Computed values

ZnAgAuHf in F-43m
functional: PET-OMat-S (machine-learned potential)
bulk modulus: 124 GPa

AlGa2AsSb2 in Imm2
functional: PET-OMat-S (machine-learned potential)
bulk modulus: 50 GPa

TaBa2NO3 in Cmcm
functional: PBEsol
bulk modulus: 120 GPa

ordered In0.25Ga0.5Al0.25Sb0.5As0.5 in Cm
functional: PBEsol
bulk modulus: 56 GPa

AuAgIn in F-43m
functional: PET-OMat-S (machine-learned potential)
bulk modulus: 62 GPa

ZnRh2Sr in R-3m
functional: PBEsol
bulk modulus: 81 GPa

SnNbTa in I4mm
functional: PBEsol
bulk modulus: 172 GPa

AgBiF4 in P4/mmm
functional: PBEsol+D4
bulk modulus: 83 GPa

InCsCl2 in R-3m
functional: PBEsol
bulk modulus: 19 GPa

Ga2Ni2LaMg in P-3m1
functional: PBEsol
bulk modulus: 92 GPa

Sn2Au5 in P4/mmm
functional: PBEsol
bulk modulus: 112 GPa

Hg3S2Se in P6_3mc
functional: PET-MAD-S 1.6 (machine-learned potential)
bulk modulus: 51 GPa

Ru7Ta in P-6m2
functional: PBEsol
bulk modulus: 317 GPa

Ti2ZrPb3O9 in P4mm
functional: MACE-MPA-0 (machine-learned potential)
bulk modulus: 63 GPa

ordered In0.6Al0.4P0.8Sb0.2 in Imm2
functional: PBEsol
bulk modulus: 68 GPa

Zn6MgSe7 in R3m
functional: PBEsol
bulk modulus: 62 GPa

K2PtSeS in C2/c
functional: rev-vdW-DF2
bulk modulus: 35 GPa

AgLa2LiO2Se2 in P-4m2
functional: PBEsol
bulk modulus: 71 GPa

InCuAgSc in F-43m
functional: PET-OMat-S (machine-learned potential)
bulk modulus: 89 GPa

KNaCu2Br4 in I222
functional: PBEsol
bulk modulus: 12 GPa

AlGa2PSb2 in Imm2
functional: PBEsol
bulk modulus: 61 GPa

AuK3S2 in R-3c
functional: PET-OMAD-S (machine-learned potential)
bulk modulus: 21 GPa

TiTaGe2 in P2/m
functional: PET-OMat-S (machine-learned potential)
bulk modulus: 136 GPa

LuAcSe3 in Cmcm
functional: MACE-MPA-0 (machine-learned potential)
bulk modulus: 56 GPa